Simulation summary

With r2SCAN, we obtain for WRhPdPt (P4mm, tetragonal) a permittivity at 633 nm (ε1) of -6.7 and a permittivity at 633 nm (ε2) of 28.
Calculations on Ca2AlSi2 (P4/mbm, tetragonal) with r2SCAN yield a permittivity at 633 nm (ε1) of 6.9 and a permittivity at 633 nm (ε2) of 12.
With r2SCAN, we obtain for La5Zn4Ge (P4/mmm) a permittivity at 633 nm (ε1) of -3.4 and a permittivity at 633 nm (ε2) of 22.
Calculations on HfCoIr (Imma, orthorhombic) with r2SCAN yield a permittivity at 633 nm (ε1) of 0.70 and a permittivity at 633 nm (ε2) of 33.